formula  space group  system  observed  functional  remark  result
rutile TiO₂  P4₂/mnm  -  bulk modulus = 217.1 GPa (rutile)  DFT (PBE)  -  bulk modulus 208 GPa
Hg₃STe₂  P-3m1  with the lattice vectors of Cd₃STe₂  -  WC  -  density of states within about 0.2 eV of the Fermi level 0.482 states/eV per atom
B₂NP  Amm2  at a pressure of 3 GPa  -  rVV10  -  calculated band gap 0.93 eV
Ba₂SeS  P4/mmm  +3.6% isotropic strain within the (001) plane  -  rev-vdW-DF2  -  volume 36.6 Å³ per atom
ZrMoN2  R-3m  +1.5% biaxial strain in the (10-10) plane, other dimensions held  -  DFT (PBE)  -  mean distance to the nearest neighbour 2.240 Å; shortest distance from Zr to its first shell of neighbours 2.247 Å; longest distance from Zr to its first shell of neighbours 2.264 Å
TiZrPb₂O₆  Amm2  -  -  DFT (PBEsol)  doubtful  electron effective mass 0.85 electron masses
6H-SiC  -  -  density = 3.2 g/cm³ (α (6H)), a = 3.073, c = 15.08 Å (α, hexagonal)  rev-vdW-DF2  -  density 3.187 g/cm³; mean distance to the nearest neighbour 1.892 Å; lattice constant a 3.090 Å; lattice constant c 15.16 Å; shortest distance from Si to another atom 1.891 Å
InZn₂AgSe₄  Pm  -3.6% biaxial strain parallel to (001), zero out-of-plane strain  -  PET-MAD-S 1.6 (machine-learned potential)  -  energy relative to the unstrained cell 27.20 meV/atom; mean in-plane stress, positive in tension -5.161 GPa
NiMnInAl  P4/mmm  +2% isotropic strain within the (001) plane  -  WC  -  density of states within about 0.2 eV of the Fermi level 0.585 states/eV per atom; spin polarisation near the Fermi level -1.26 %; largest spin moment on one atom 2.857 μB
SnNiLa₂O₆  P2₁/c  +1.5% isotropic strain within the (001) plane  -  PBE+U  -  largest spin moment on one atom 1.735 μB
AlAgPtRu₂  I4mm  +4.5% [110] uniaxial strain  -  MS2  -  volume 14.5 Å³ per atom
Rh₆GdSi₄  P-6m2  -  -  PBE+U  -  magnetic moment 0.65 μB per atom
FeCu₂SSe₂  P3m1  -1% [11-20] uniaxial strain  -  DFT (PBEsol)  -  density of states within about 0.4 eV of the Fermi level 0.503 states/eV per atom; spin polarisation near the Fermi level -12.76 %; largest spin moment on one atom 2.563 μB; energy relative to the unstrained cell 0.365 meV/atom; uniaxial stress, positive in tension -0.652 GPa
HgCdBr₄  P-4m2  +1% isotropic strain within the (001) plane  -  PBE+D3(BJ)  -  lattice constant a 4.216 Å; lattice constant c 11.21 Å; density 5.271 g/cm³; mean distance to the nearest neighbour 2.652 Å; shortest distance from Hg to its first shell of neighbours 2.668 Å; longest distance from Hg to its first shell of neighbours 2.668 Å
Ti₂ZrHfO₈  Pmm2  +1.5% [001]/[010] shear strain  -  DFT (PBE)  -  electron effective mass 0.72 electron masses
ZnMgO₂  P3m1  -  -  revPBE  doubtful: it includes the strain energy of another functional's geometry  formation energy -1.91 eV per atom
Hf₂CaBaO₆  Amm2  -  -  TPSS  -  electron effective mass 0.68 electron masses
2H-WSe₂  -  -2.4% isotropic strain within the (0001) plane  -  PBE+D3(BJ)  -  energy relative to the unstrained cell 18.12 meV/atom; mean in-plane stress, positive in tension -6.207 GPa
Si2CN4  Aea2  -1.2% biaxial strain in the (001) plane  -  DFT (PBEsol)  -  volume 13.1 Å³ per atom
YSm  P6₃/mmc  -  -  MACE-MPA-0 (machine-learned potential)  not the ground state; without LO-TO splitting  highest zone-center phonon 112 cm⁻¹
Al₅P₂As₃  Imm2  -  -  GFN1-xTB (tight binding)  -  lowest optical phonon at the zone centre (negative if imaginary) 57.87 cm⁻¹
NaLaPb2O6  P4/mmm  -  -  DFT (PBEsol)  doubtful  density of states within about 0.2 eV of the Fermi level 0.054 states/eV per atom
CsGeCl₃  R3m  -  -  PET-OMAD-S (machine-learned potential)  -  bulk modulus 11 GPa
AlGaCu₂O₄  P2/m  -  -  SevenNet-0 (machine-learned potential)  -  formation energy -1.73 eV per atom
Rb2TaNbO6  Fm-3m  -  -  WC  -  formation energy -2.58 eV per atom
rorisite (CaFCl)  P4/nmm  -  -  DFT (PBEsol)  without LO-TO splitting  highest zone-center phonon 338 cm⁻¹
SnSiGe₂  I-42d  -1% [001] uniaxial strain  -  GFN1-xTB (tight binding)  -  lowest optical phonon at the zone centre (negative if imaginary) 38.76 cm⁻¹
Cd₈PdV₃  P4/mmm  -  -  DFT (PBE)  not the ground state  density of states within about 0.4 eV of the Fermi level 0.830 states/eV per atom; spin polarisation near the Fermi level 27.19 %; largest spin moment on one atom 2.564 μB
GeSiO₄  Imm2  -  -  DFT (r2SCAN)  -  volume 18.8 Å³ per atom
TaCrO₄  Pmn2₁  ISPIN = 1  -  PBE+U  doubtful: it includes the strain energy of another functional's geometry  energy relative to the ferromagnetic start 2901 meV per Cr atom
SnSeS  P1  +1% biaxial strain parallel to (001), zero out-of-plane strain  -  PBE+D3(BJ)  -  mean distance to the nearest neighbour 2.637 Å; shortest distance from Se to its first shell of neighbours 2.710 Å; longest distance from Se to its first shell of neighbours 2.748 Å
Mg  Fm-3m  -  Mg (A3, P63/mmc): shear modulus = 17.3 GPa (298 K); Mg (P63/mmc): Poisson's ratio = 0.29 (isotropic), longitudinal speed of sound = 5800 m/s (typical value), transverse speed of sound = 3.1 km/s (293 K); Mg (hcp, P63/mmc): Young's modulus = 44 GPa  DFT (PBE)  -  density of states within about 0.2 eV of the Fermi level 0.465 states/eV per atom; shear modulus (Hill average) 16.31 GPa; Young's modulus (Hill average) 42.55 GPa; Poisson's ratio (Hill average) 0.304; longitudinal speed of sound in a polycrystal 5.742 km/s; transverse speed of sound in a polycrystal 3.044 km/s